VIrAl2 [Fm-3m]; MACE-MPA-0 (machine-learned potential); E_f: -0.55 eV/atom